c-BN, vacancy–sulfur defect pair (Vac_{B}–S_{N}), charge +1, spin 1/2, about Cs symmetry, nucleus: B with 4 N at 1.53 to 1.56 Å, 1.53 Å from the atom with the most spin, mean of 2 alike
functional: DD-PBE0 on HSE06 geometries
remark: may be spin-contaminated
isotropic ¹¹B hyperfine coupling a: -17.3 MHz
axial ¹¹B hyperfine coupling b (A∥ = a + 2b): 2.19 MHz
quadrupole coupling eQVzz/h of ¹¹B: -0.18 MHz
net spin on the atom (in its Voronoi cell): -0.007 electrons